Simulation summary

Task: estimate the DD-r2SCANH result for neutral Y on the K site in Fr2KYBr6 (Fm-3m) (40-atom cell).
Answer: computed largest energy gap near the Fermi level 5.054 eV, net spin magnetic moment per cell 2 μ_B and largest local magnetic moment (spin contribution) 0.783 μ_B

Q: What does BEEF-vdW give for Y3Sc5S8 (R-3m)?
A: The density of states within about 0.4 eV of the Fermi energy is 0.546 states/eV per atom.

Q: What does DFT-r2SCAN give for a (101) slab of Rb2TeO2F4 (I4/m) (15.3 Å film)?
A: The E_surf is 0.12 J/m2.

Task: estimate the optB88-vdW result for the (110) surface of ZrTe2 (C2/m) (10.7 Å film).
Answer: WF 4.60 eV

Q: What does HISS+SOC give for a 2D sheet of ordered ZrSe1.5Te0.5 (Cc) (1 layer)?
A: The computed min. direct gap is 0.843 eV.

Task: estimate the DFT (LDA) result for a (101) slab of Ba2TeH2 (I4/mmm) (12.4 Å film).
Answer: valence band maximum below the vacuum level 2.96 eV

Task: estimate the DFT-HSE06 result for a neutral Ga-on-Mg antisite (next to 12 Mg) in Mg14GaSn (P-6m2) (32-atom cell).
Answer: density of states within about 0.4 eV of the Fermi energy 0.366 states/eV per atom

Task: estimate the DFT-HSE06 result for Te substituting for Se (site 1 of 2) in Y4AsSe3 (Cmmm) (1 in 12) (remark: doubtful: it includes the strain energy of another functional's geometry).
Answer: substitution energy 0.97 eV